Computed values

At the the RPA on formation and cohesion (on r2SCAN's orbitals) level, cubic Ti3InN (Pm-3m) shows a cohesive energy by the RPA of 5.07 eV per atom.

According to r2SCAN, monoclinic Li2RuO3 (C2/m) has a volume of 8.7 Å³/atom.